Simulation summary

Compound	Space group	Case	Theory	Result
tetragonal calcium titanium oxide	-	+0.75% uniaxial strain along [100]	PET-MAD-S 1.6 (machine-learned potential)	total energy per atom referenced to zero strain 0.498 meV atom⁻¹; stress along the uniaxial loading direction (positive for tension) 1.866 GPa
ordered W₁.₅Mo₀.₅IrCu	No. 6	-	SevenNet-l3i5 (machine-learned potential)	average volume per atom 14.7 A^3/atom